Simulation summary

CH$_{2}$OH adsorbed on the Ru(0001) surface / rev-vdW-DF2 / shortest bond from adsorbate C to surface Ru: 2.15 Å / shortest bond from adsorbate H to surface Ru: 2.01 Å / shortest bond from adsorbate O to surface Ru: 2.24 Å / longest C-H bond length within the adsorbate: 1.15 Å / C-O bond length within the adsorbate: 1.48 Å / O-H bond length within the adsorbate: 0.98 Å